DFT results

Task: estimate the r2SCAN+rVV10 result for the (011) surface of non-polar orthorhombic (Pbcn) HfO2 (Δμ(H2O) of -1.0 eV w.r.t. an isolated water molecule at 0 K, minimum-energy termination located) (remark: not checked against measurements).
Answer: θ_H2O 7.9 H2O per nm²

Task: estimate the r2SCAN+rVV10 result for the (011) surface of non-polar orthorhombic (Pbcn) Hf0.5Zr0.5O2 (Δμ(H2O) of -1.0 eV w.r.t. an isolated water molecule at 0 K, minimum-energy termination located) (remark: not checked against measurements).
Answer: θ_H2O 7.9 H2O per nm²

Q: What does r2SCAN+rVV10 give for the (10-11) surface of hexagonal (P-3m1) La2O3 (with water at a chemical potential of -1.0 eV from a free molecule's energy at 0 K, lowest termination found) (remark: not checked against measurements)?
A: The θ_H2O is 9.1 H2O per nm².